Within HISS, W on the Hf site (WHf) in ordered Hf$_{0.5}$Zr$_{0.5}$O$_2$ (No. 7) (spin-polarized, total moment 1 μB at charge state +1 and 2 μB at charge state 0) is found to have a mass-weighted displacement ΔQ between the charge states (+1/0) of 1.56 amu^½ Å and a largest displacement of an atom between the charge states (+1/0) of 0.11 Å. A vacancy of O in HfSiO4 (I41/amd) (net spin 1 μB at charge -1 and 0 μB at charge -2) was studied in HISS (remark: one charge is never the lowest (negative U); the spin is unsure), where its mass-weighted displacement ΔQ between the charge states (-1/-2) equals 3.42 amu^½ Å and its largest displacement of an atom between the charge states (-1/-2) equals 0.23 Å. N on the Si site (NSi) in beta-Si$_3$N$_4$ (spin-polarized, total moment 1 μB at charge state +2 and 0 μB at charge state +1) was studied in r2SCAN (remark: one charge would lose its carrier to a band), where its mass-weighted displacement ΔQ between the charge states (+2/+1) equals 4.16 amu^½ Å and its largest displacement of an atom between the charge states (+2/+1) equals 0.72 Å. Ag on the Ti site (AgTi) in rutile TiO$_2$ (net spin moment: 0 μB for charge -1, 1 μB for charge -2, metastable defect configuration for charge -2) was studied in r2SCAN (remark: the spin is unsure; depends on the cell's size), where its mass-weighted displacement ΔQ between the charge states (-1/-2) equals 2.08 amu^½ Å and its largest displacement of an atom between the charge states (-1/-2) equals 0.19 Å. Within HSE06, interstitial H near the interface of HfO2/SiO2 on Si(110) (1.7 Å into the amorphous HfO2 from interface 3, the second interface of SiO2 with HfO2, bonded to 1 O at charge +1, bonded to 2 Hf at charge -1) (remark: one site in one model; one charge is only metastable; this method missed its lab check; includes rebonding) is found to have a mass-weighted displacement ΔQ between the charge states (+1/-1) of 10.0 amu^½ Å. Within HSE06, Mg on Hf's site in monoclinic HfO2 (P21/c) (net spin 1 μB at charge +1 and 0 μB at charge 0) (remark: the same atoms are lower as another defect) is found to have a mass-weighted displacement ΔQ between the charge states (+1/0) of 2.75 amu^½ Å and a largest displacement of an atom between the charge states (+1/0) of 0.19 Å. Ge at an interstitial site (Ge$_{i}$) in c-Si (net spin moment: 1 μB for charge +1, 0 μB for charge 0, metastable defect configuration for charge 0) was studied in HISS (remark: one charge is never the lowest (negative U)), where its mass-weighted displacement ΔQ between the charge states (+1/0) equals 6.65 amu^½ Å and its largest displacement of an atom between the charge states (+1/0) equals 0.75 Å. Within HISS, Se on the O site (SeO) in InGaZnO$_4$ (No. 10) (cation-ordered structure, O site coordinated by 1 Ga + 3 In, average distance 2.15 Å, total magnetic moment 1 μB for q = +3 and 0 μB for q = +2, metastable configuration for q = +2) (remark: it has rearranged away from the named sites; one charge is never the lowest (negative U); an unsure charge correction) is found to have a mass-weighted displacement ΔQ between the charge states (+3/+2) of 8.82 amu^½ Å and a largest displacement of an atom between the charge states (+3/+2) of 0.79 Å.